Calculations on Hf6WZn5 (Cmmm) with r²SCAN yield a ⟨q_Bader⟩(Hf) of 1.18 e, a ⟨q_Bader⟩(W) of -1.78 e and a ⟨q_Bader⟩(Zn) of -1.06 e.